MgCoSn₂O₆ (space group R3, no. 146)
functional: HSE06 hybrid DFT
net spin moment: 0.30 μB/atom

GdOH (space group R-3m), -1.5% biaxial strain in the (0001) plane
functional: r2SCAN meta-GGA
net spin moment: 2.33 μB/atom

Rb₂VF₄ (space group I4/mmm, no. 139), spin-parallel state
functional: r2SCAN meta-GGA
net spin moment: 0.43 μB/atom

Na₂MnSiSe₄ (space group P4̄, no. 81), ε_biax = -0.5% in the (100) plane
functional: DFT (PBEsol)
net spin moment: 0.00 μB/atom

C₁₀H₂₄Cu₂N₄O₈ (space group P1̄, no. 2), under an applied pressure of 8 GPa
functional: rVV10
remark: not the ground state
net spin moment: 0.00 μB/atom

TiZrVTe₆ (space group Cm, no. 8), with the lattice vectors of HfZrVTe₆
functional: r²SCAN+rVV10
net spin moment: 0.20 μB/atom

Co₂Ru₂GeSi (space group P4mm, no. 99)
functional: DFT (PBEsol)
net spin moment: 0.37 μB/atom

V₄TiSSe₉ (space group P3m1, no. 156)
functional: r²SCAN+rVV10
net spin moment: 0.28 μB/atom

CrCoPt₆ (space group P4mm, no. 99), ε_biax = +2% in the (001) plane
functional: r²SCAN+rVV10
net spin moment: 0.00 μB/atom

CaCoS₂O₈ (space group C2/m, no. 12), +0.5% [100] uniaxial strain
functional: r2SCAN meta-GGA
net spin moment: 0.25 μB/atom

Ta2VO6 (space group P42/mnm), +3% biaxial strain in the (001) plane
functional: r2SCAN meta-GGA
remark: not the ground state
net spin moment: 0.33 μB/atom

hexagonal gadolinium sesquioxide, +1.5% equibiaxial strain in (101̄0), other strain components zero
functional: DFT (PBEsol)
net spin moment: 2.80 μB/atom

Na3CrH6 (space group C2/m)
functional: GAM
net spin moment: 0.30 μB/atom

Mn₂CuF₆ (space group P4₂/mnm, no. 136)
functional: r2SCAN meta-GGA
net spin moment: 1.00 μB/atom

L12 PtNi₃ (space group Pm3̄m, no. 221), +2% equibiaxial strain in (111), other strain components zero
functional: TM
net spin moment: 0.66 μB/atom
experimental value: unstrained PtNi3 (Cu3Au type, Pm-3m): saturation moment per atom 0.415 μB (0 K, ordered state)

Mo₂FePt₉ (space group P4/mmm, no. 123)
functional: r2SCAN meta-GGA
net spin moment: 0.65 μB/atom